First-principles data

In4NSb2As (Pm, #6) was studied in DFT (LDA) (remark: doubtful: it includes the strain energy of another functional's geometry), where its energy of mixing ΔE_mix (reference states: In4NSb3 and In4NAs3, both in space group Pmm2) equals -1.539 meV/atom.